{"compound": "V₃PdAu₂", "space_group": "No. 12", "system": "(311̄) surface plane", "method": "r²SCAN", "surface energy [J m-2]": 1.65}